Formula, Space group, Case, Method, Result
ZrCoIrGa, F-43m, recoil-free γ-ray resonance absorption by iridium-193, r2SCAN, isomeric shift of iridium referred to Ir metal 0.73 mm/s
Hf2Pd2Zn3, C2/m, -, r2SCAN, distance between nearest zinc atoms 2.43 Å; nearest-neighbour Pd–Zn distance 2.56 Å; nearest-neighbour Hf–Pd distance 2.74 Å
Ca2IrIn3, P6_3/mmc, -, r2SCAN, CIELAB lightness 78; colour parameter a* 1; b* value 1; chroma C* 1
La3Ni2Si3, Cmcm, -, r2SCAN, plasma energy ħω_p 2.76 eV; Fermi velocity v_F (rms) 3.58 ×10⁵ m/s; product of resistivity and mean free path 24.1 ×10⁻¹⁶ Ω m²; minimum unscreened plasma frequency 2.20 eV; max. plasma freq. 3.50 eV; resistivity × MFP along the best axis 15.3 ×10⁻¹⁶ Ω m²
K3BiOs2O9, P-3m1, -, r2SCAN, density of electronic states at ε_F 0.34 per eV per atom
Hf2ZrZn9, R-3m, -, r2SCAN, principal EFG component V_zz at the Hf site 5.00 ×10²¹ V/m²; asymmetry parameter of the electric field gradient at Hf 0.00; Hf NQCC (absolute value) 408 MHz; highest-frequency Hf NQR line 87.3 MHz; principal EFG component V_zz at the Zr site -2.78 ×10²¹ V/m²; asymmetry parameter of the electric field gradient at Zr 0.00
Cs3Ag2UBr9, P-3m1, -, r2SCAN+U, nearest-neighbour Ag–Br distance 2.72 Å; nearest-neighbour U–Br distance 2.79 Å; nearest-neighbour Cs–Br distance 3.68 Å
Zr3Ir2AuZn3, P-62m, -, r2SCAN, volume-normalized absorption cross section of a small nanosphere in water (400–700 nm) 14 μm²/μm³; volume-normalized absorption cross section of a small nanosphere in water (700–1350 nm) 6.0 μm²/μm³